Calculated properties

AM05 gives the tantalum niobium carbide TaNbC (space group P3m1, No. 156) (remark: doubtful: the average over energy may be far from the value at the Fermi level itself, and can even change the other way) a DOS within ~0.4 eV of E_F of 0.386 states/eV per atom.

GGA-PBEsol predicts that the point defect Zr_V[0] in zirconium vanadium nitride Zr₂VN₃ (space group P-3m1, No. 164) (24-site supercell) (remark: doubtful) has a DOS within ~0.4 eV of E_F of 0.440 states/eV per atom.

LDA predicts that the point defect Cd_Ag in hexagonal silver oxide (space group P-3m1, No. 164) (1/18 substitution) has a DOS within ~0.4 eV of E_F of 0.517 states/eV per atom.

optB88-vdW predicts that the point defect V_Cu[0] in infinite-layer CaCuO₂ (32-site supercell) has a DOS within ~0.4 eV of E_F of 0.161 states/eV per atom.

r²SCAN gives the point defect V_Ge[0] in GeSi₂C₂Sn (space group P3m1, No. 156) (24-site supercell) a DOS within ~0.4 eV of E_F of 0.197 states/eV per atom.

GGA-PBEsol gives Fe substituting for Ru in Ru2NiAl3 (space group Cmmm) (12.5% Fe) (remark: doubtful) a DOS within ~0.4 eV of E_F of 0.365 states/eV per atom.

GGA-PBE predicts that a neutral Ir interstitial in Rb2IrF6 (space group P-3m1) (27-atom cell) (remark: doubtful) has a DOS within ~0.4 eV of E_F of 0.330 states/eV per atom and a spin polarization around the Fermi energy of -52.21 %.

r²SCAN gives the point defect Pb_Ag in intermetallic AgAl₄ (space group P-6m2, No. 187) (25% Pb doping) (remark: doubtful) a DOS within ~0.4 eV of E_F of 0.358 states/eV per atom.

WC predicts that the point defect V_Ge[0] (4-fold site) in SnSi₄C₃Ge₂ (space group P3m1, No. 156) (30-site supercell) has a DOS within ~0.4 eV of E_F of 0.158 states/eV per atom.

BLYP predicts that the point defect Te_Nb[0] in niobium tungsten telluride NbWTe₄ (space group P-6m2, No. 187) (24-site supercell) has a DOS within ~0.4 eV of E_F of 0.406 states/eV per atom.

GGA-PBE gives Cl substituting for C in Zr2CSn MAX phase (space group P63/mmc) (1 in 8) a DOS within ~0.4 eV of E_F of 0.388 states/eV per atom.

GGA-PBE predicts that the point defect P_Ge in ordered Sn₀.₅Ge₀.₅ (space group P-3m1, No. 164) (1/18 substitution) has a DOS within ~0.4 eV of E_F of 0.237 states/eV per atom.

r²SCAN gives the hafnium tantalum carbide HfTa₂C₃ (space group C2/m, No. 12) a DOS within ~0.4 eV of E_F of 0.258 states/eV per atom.

BLYP gives the point defect Hᵢ[0] in barium titanium niobium oxide Ba₂TiNbO₆ (space group P4/mmm, No. 123) (30-site supercell) a DOS within ~0.4 eV of E_F of 0.251 states/eV per atom.

GGA-PBE predicts that the point defect V_C[0] (site 2 of 2) in zirconium tantalum carbide ZrTa₂C₃ (space group Immm, No. 71) (30-site supercell) has a DOS within ~0.4 eV of E_F of 0.298 states/eV per atom.

rev-vdW-DF2 predicts that the point defect W_Zr[0] in cubic Laves phase ZrW₂ (24-site supercell) has a DOS within ~0.4 eV of E_F of 0.488 states/eV per atom.

optB86b-vdW gives Ni2B (space group I4/mcm) a DOS within ~0.4 eV of E_F of 0.655 states/eV per atom.

revPBE gives the ruthenium cobalt silicide RuCo₃Si₈ (space group Cmmm, No. 65) a DOS within ~0.4 eV of E_F of 0.400 states/eV per atom.

PBE+D3(BJ) predicts that the point defect Bi_Hf in hafnium ditelluride (space group P-3m1, No. 164) (1/9 substitution) has a DOS within ~0.4 eV of E_F of 0.272 states/eV per atom.

PW91 predicts that ScAl (space group R-3m) has a DOS within ~0.4 eV of E_F of 0.489 states/eV per atom.

GGA-PBEsol predicts that the point defect S_As (4-fold site) in Zn₄ZrSb₂As₂ (space group P4/mmm, No. 123) (12.5% S doping) has a DOS within ~0.4 eV of E_F of 0.309 states/eV per atom.

revPBE gives the point defect Ga_Co in costibite cobalt antimony sulfide (space group Pmn2₁, No. 31) (1/8 substitution) (remark: doubtful: the average over energy may be far from the value at the Fermi level itself, and can even change the other way) a DOS within ~0.4 eV of E_F of 0.289 states/eV per atom.

MS2 predicts that the point defect As_S (next to 3 Mo) in molybdenum vanadium sulfide MoVS₄ (space group P-6m2, No. 187) (25% As doping) has a DOS within ~0.4 eV of E_F of 0.706 states/eV per atom.

GGA-PBEsol gives the point defect N_C in rock-salt tantalum carbide (1/16 substitution) a DOS within ~0.4 eV of E_F of 0.294 states/eV per atom.